First-principles data

r2SCAN+rVV10 run on isolated H atom on a suspended pristine bilayer of hexagonal SiO2, transition-state structure for through-plane transport finished: sheet distortion energy ΔE_dist = 0.00 eV, total spin moment M_s = 1 μ_B
HSE06 on r2SCAN+rVV10 geometries run on unsupported 8-cation-layer (101) slab cleaved from ferroelectric o-ZrO2 (Pca21), polar axis along c, under -1.5% biaxial strain, 1 OH⁻ adsorbed on the positive surface and 1 H⁺ on the negative surface per 36 Å² cell (remark: this method missed its lab check; sensitive to the arrangement of H; the k-mesh can miss a band edge) finished: ionization energy from the bulk VBM at the positive polar surface = 6.95 eV, IE from the bulk valence band edge (P⁻ face) = 6.92 eV
r2SCAN+rVV10 run on bare Mo(110) slab, reaction MoCl5 → MoCl4* + Cl* at a full inhibitor layer of (dimethylamino)trimethylsilane (bound by SiMe3(NMe2) → SiC5H14N* + ½ H2; 2.0 per nm²), A = 1.54 nm² per cell (remark: not checked against measurements; the inhibitors move aside, over an unknown barrier) finished: ΔE_rxn (separated reactants → adsorbed products) = -6.57 eV
rev-vdW-DF2 run on Ti(CH3CH(CH3)O)(CH3C(CH3)O) adsorbed on N/Ti-terminated TiN(100) finished: length of the longest C-O bond within the adsorbed species = 1.44 Å, adsorbate Ti–C bond length = 2.40 Å
PBEsol ΔSCF on r2SCAN+rVV10 geometries run on bare cubic TaN(100), distorted, C atom (bonded to H and 2 C, and to Ta of the surface; C-C 1.44 to 1.52 Å, C-surface Ta 2.37 Å; one of 4 alike) of intact adsorbed aniline, coverage 0.65 per nm² (remark: its lab check passed, but had no case like this; the thin slab distorts; the surface is metastable, as it has a lower form; the slab is probably too thin, so it may be 0.4 eV off) finished: binding energy of the C 1s photoemission line (zero at the Fermi level, calibrated using one measured line) = 284.44 eV
harmonic transition-state theory on r2SCAN+rVV10//rev-vdW-DF2 run on reaction Ru(C6H6)(chd)* → Ru(chd)* + C6H6* on Ru(0001) precovered with 5.0 O per nm², 1.59 nm² cell, chd: 1,3-cyclohexadiene (remark: the same calculation in rev-vdW-DF2 missed its lab check on clean surfaces' barriers; any barrier to entering the layer is left out; DFT didn't follow the whole path; the saddle is mainly another motion than the bond's breaking; may be too fast, as any rise to the separated fragments isn't counted) finished: log10 of the probability of reaction per impinging gas molecule at 300 °C, provided the layer does not block it = 0.0
r2SCAN+rVV10 run on interstitial O at the coincidence interface of NiAl(110) with two sheets of graphene, 1 solute per 1.04 nm², 9:20 surface-cell coincidence, twist 30°, graphene strain 0.8% and -1.2% (remark: not checked against measurements; an idealized interface, with no sites tried inside the graphene) finished: energy of the solute at its most stable segregation site minus that at an interstitial site in bulk NiAl = -2.62 eV
HSE06 on r2SCAN+rVV10 geometries run on polar orthorhombic (Pca21) ZrO2 with Y on 6.25% of the cation sites and compensating vacancies on 1.56% of the O sites, ε = +2% (biaxial), (111) film, Zr30Y2O63 SQS supercell, uniform P reversal along the tetragonal-mediated path (remark: the tetragonal structure is distorted) finished: computed E_gap (at the transition state) = 5.13 eV
HSE run on interstitial-type H defect near the interface of a monoclinic HfO2(001) layer on non-crystalline SiO2, 0.6 Å into the monoclinic HfO2 from interface 2, bonded to 1 O at charge +2, bonded to 1 Hf + 1 Si at charge -1 (remark: one site in one model; one charge is only metastable; its depth differs with its charge; this method missed its lab check) finished: E_t − E_V (+2/+1, m-HfO2) = -0.33 eV, (+2/+1) defect level below E_C of monoclinic HfO2 = 6.02 eV, trap energy E_T − E_V for the +2/+1 transition, with respect to the a-SiO2 valence band = 0.28 eV, conduction band minimum of amorphous SiO2 minus the (+2/+1) charge transition level = 7.20 eV
ωB97M-V/C-PCM//B3LYP-D4 run on aqueous oxidation of the Si-Si bond of Si(SiH3)(NH2)(OH)-SiH3 (a cluster model of silicon with nitrogen) by peracetic acid, stepwise oxidation mechanism, 3 additional explicit waters, etchant concentration 1 mol/L (remark: this method missed its lab check; the change with temperature is unreliable) finished: base-10 logarithm of the per-bond Eyring rate in s⁻¹ at 80 °C and an etchant concentration of 1 mol L⁻¹ = 3.7
r2SCAN+rVV10 run on ZrO2:(Gd,Ta) in the polar Pca2₁ phase, on 6.25% and 6.25% of cation sites respectively, σ = 0, Zr28Gd2Ta2O64 SQS (one configuration), homogeneous P reversal through Pbcm, O anions traversing the metal planes (remark: 4f levels left out) finished: volume per cation site (TS) = 33.33 Å3, computed E_gap (at the transition state) = 4.18 eV
ωB97M-V//r2SCAN+rVV10 run on fluorinated (10-10) facet of wurtzite-phase ZnO carrying 11.9 F per square nanometre, ligand transfer F* + CCl4 → Cl* + CFCl3, which hands Cl to a top Zn atom (originally bonded to 4 F and 1 O), surface area of 1.34 nm² per cell (remark: not checked against measurements; the surface is metastable, as it has a lower form) finished: ΔE_rxn (separated reactants → separated products, lowest-energy surface configuration found) = -0.79 eV
r²SCAN run on N_O in a-InGaZnO4, O site with Zn–O = 1.91 Å and In–O = 2.16, 2.16, 2.29 Å before defect formation (remark: a learned potential made the glass; not checked against measurements, and a related check on crystals missed; one site in one model) finished: ΔE_rxn of O vacancy filling (½N2 reference, charge 0 → -1, E_F = E_C, negative when favored) = 0.34 eV, ΔE_rxn of O vacancy filling (½N2 reference, charge +2 → -1, E_F = E_C, negative when favored) = -0.18 eV
PBEsol + Landauer transport run on Σ3 (110) twist grain boundary in fcc Ag (remark: the same calculation in r2SCAN missed its lab check; a lower structure may exist) finished: specific resistance = 0.300 fΩ m², mean electron reflection probability = 21.3 %, area-normalized Landauer conductance = 0.7109 ×10¹⁵ S/m²
PBEsol ΔSCF on r2SCAN+rVV10 geometries run on Rh(111) (clean surface), C atom (bonded to H and 2 C) of intact adsorbed MgCp2, at a coverage of 1.01/nm² (remark: its lab check passed, but had no case like this; partly dissociated, with a bond stretched by over 18%; at best metastable, as a reacted form is lower) finished: binding energy of the C 1s photoemission line (zero at the Fermi level, calibrated using one measured line) = 284.02 eV
TASK run on Si vacancy near the SiO2/4H-SiC interface, with SiO2 on both polar faces, in 4H-SiC, 5.8 Å from interface 1 on the Si face (0001) facing SiO2, bonded to 4 C (remark: one site in one model; a metastable level in HSE06; the defect moves or rebonds away from this site; the same calculation in HSE06 missed its lab check) finished: trap energy E_T − E_V for the 0/-1 transition, with E_V of 4H-SiC = 1.46 eV
one-shot HSE06 on r2SCAN+rVV10 orbitals and geometries run on M-phase (P21/c) HfO2 (111) film with 5 layers of metal ions and vacuum on both sides, NH3 adsorbed on both faces, 3 per 49 Å² on each (remark: not checked against measurements; sensitive to the arrangement of H; the k-mesh can miss a band edge) finished: E_vac − E_CBM(bulk) averaged over both faces = -0.55 eV
rev-vdW-DF2 run on O2 on S's site in free-standing monolayer 1T-HfS2 (remark: a lower bound, as the guest's own compounds aren't counted; not checked against measurements) finished: defect formation energy in the neutral charge state, Hf-rich limit, O2 gas as the O reservoir = -6.18 eV, defect formation energy in the neutral charge state, S-rich limit, O2 gas as the O reservoir = -3.82 eV
rev-vdW-DF2 run on adsorbed CH2CC on the Si-terminated (011) facet of PtSi (axes chosen so that b < a < c) finished: shortest C–Si bond length between adsorbate and surface = 1.82 Å, longest C-C bond length in the adsorbate = 1.43 Å, adsorbate C–H bond length = 1.10 Å
PBE0-D3(BJ)//ωB97X-D3(BJ) run on gas-phase ligand exchange between HfF4 and AlI3 to form HfF3I and AlFI2 (remark: not checked against measurements) finished: ΔH of reaction at 298 K = 9.4 kJ/mol
DD-r2SCAN run on α-quartz silica, Re-on-Si substitution (Re_Si), N↑ − N↓ equivalent to 4 μB at q = -1 and 3 μB at q = -2, higher-lying local minimum at q = -2 (remark: the spin is unsure) finished: (-1/-2) CTL above the VBM = 9.39 eV, (-1/-2) CTL below the CBM = 1.20 eV
RPBE run on Co substituting for Si at the coincidence interface of B20 CoSi(001) with bcc Ta(110), one antisite per 1.15 nm² of interface, 6:15 surface-cell match, rotation angle 1°, Ta under 2.7% and -3.2% in-plane strain (remark: the same calculation in r2SCAN missed its lab check; an idealized interface, with no sites tried inside the Ta; a lower structure may exist; the interface was relaxed in a higher electronic state; the host has moments that may be an artifact; the conductor would break within itself first) finished: Rice–Wang change in the work of separation per antisite atom on the CoSi fracture surface (negative if embrittling) = 0.65 eV
r2SCAN ΔSCF on r2SCAN+rVV10 geometries run on hydroxylated α-Al2O3 (0001) facet with bridge-bonded OH at a surface concentration of 15.3/nm², F atom (in F3Mo; bonded to Mo; accepting an H bond from O; one of 3 alike) of the adsorbed product of the step O-H* + (O)2MoF4* → (O)3MoF3* + HF (earlier: MoF6 binds at O-H and loses F as HF, then the grafted group loses F as HF to another O-H), at a coverage of 0.73/nm² (remark: not checked against measurements; the product may have lower forms) finished: F 1s binding energy shift relative to F bonded to Mo in gas-phase MoF6 = -4.93 eV, F 1s CLS in the initial-state approximation, relative to F bonded to Mo in isolated MoF6 molecules = -3.90 eV, F 1s final-state shift (screening part only) vs. Mo-bonded F in MoF6(g) = -1.03 eV
optB88-vdW//rev-vdW-DF2 run on the reaction HCl* → Cl* + H* on Si-terminated C54-TiSi2(111) (remark: not checked against measurements) finished: ΔE_r (each adsorbed species calculated separately) = -1.04 eV
RPBE//r2SCAN+rVV10 run on NiCl2(10-14), reaction Ni* + Cl* + CH3COOH(g) → Ni(CH3COO)* + HCl(g) at a top Ni atom (originally bonded to 5 Cl), surface area of 1.44 nm² per cell (remark: not checked against measurements) finished: ligand uptake energy (negative = exothermic) = 0.63 eV
scalar-relativistic r2SCAN run on an isolated pair of neutral Si and Sn atoms, lowest electronic state found, positive if the Sn end is positive finished: dipole moment at a separation of 1.3 Å = 0.22 D, dipole moment at a separation of 1.4 Å = 0.33 D, dipole moment at a separation of 1.5 Å = 0.43 D, dipole moment at a separation of 1.6 Å = 0.53 D, dipole moment at a separation of 1.8 Å = 0.69 D, dipole moment at a separation of 2 Å = 0.63 D
r2SCAN+rVV10 run on bare Si0.5Ge0.5(100), with buckled dimers (p(2×2)), C atom (in C4H10Al; bonded to 2 H, C and Al; one of 2 alike) of reacted AlEt3 (split into C4H10Al (on Ge) and C2H5 (on Si)), coverage 0.82 per nm² (remark: one random arrangement of the alloy; other products may be lower) finished: internuclear distance of the carbon-hydrogen bond = 1.10 Å, carbon–carbon bond length = 1.53 Å, internuclear distance of the carbon-aluminum bond = 1.96 Å, vertical distance above the highest heavy atom of the adsorbate-free surface = 1.9 Å
PBEsol + transition-state theory with r2SCAN vibrations run on Al2Ti [#65], Al monovacancy (V_Al), axes labelled so that a is shorter than b (remark: the same calculation in r2SCAN missed its lab check on diffusion in compounds) finished: log10 of the defect diffusion coefficient along the c axis in cm²/s at 300 °C = -11.0
r2SCAN+rVV10 run on pseudomorphic Al film on Ta(110) (remark: this method missed its lab check on wetting) finished: energy cost per film atom of growing monolayer 1 from strain-free bulk metal (negative when wetting is favoured) = -0.84 eV, energy cost per atom of growing monolayer 2 from strain-free bulk metal = -0.09 eV, energy cost per atom of growing monolayer 3 from strain-free bulk metal = 0.07 eV, difference in surface energy between the 1 ML-covered and clean substrate, film atoms referenced to the bulk metal = -1.76 J/m2, monolayer binding energy per adatom, relative to atoms in vacuum, for the first ML (> 0 if bound) = 4.58 eV, energy of the substrate-capped first monolayer relative to the uncapped overlayer, per film atom = 0.72 eV
HSE06 band edges on the r2SCAN+rVV10 line-up run on a shorted capacitor of tetragonal (P4mm) BaTiO3 (001) between TiC(001) electrodes, 17 cation planes thick, ending in BaO, rock-salt TiC strained to fit the film, abrupt single-domain model (remark: this method missed its lab check; the electrode is strained by up to 8.2%; carriers spilled into the film in r2SCAN+rVV10, so barriers and fields reflect a pinned band edge, not the interface) finished: Schottky barrier for electrons Φ_Bn (P away from the contact) = 0.18 eV, electron barrier height for polarization directed toward the interface = 0.49 eV, Schottky barrier for holes Φ_Bp (P away from the contact) = 3.16 eV, p-type SBH (polarization into the interface) = 2.85 eV
harmonic transition-state theory on RPBE//rev-vdW-DF2 run on conversion of adsorbed Mo(NH)Cl3 to adsorbed Mo(HCl)NCl2 on Mo/N-terminated β-Mo2N(001) (remark: a bond is so stretched that an adsorbate may be little more than its pieces; no saddle was found on the path) finished: log10(k_rev/s⁻¹) at 300 °C = 13.1
r2SCAN on rescaled PBEsol geometries run on Co [P63/mmc], free-standing 1.19 nm thick (0001) film, 6 atomic layers (remark: a lower magnetic state may have been missed) finished: maximum magnetic moment per atomic site = 1.88 μ_B, min. on-site moment μ_min (negative if antiparallel to μ_max) = 1.81 μ_B, net total of the atom-resolved magnetic moments (6-atom cell) = 11.02 μ_B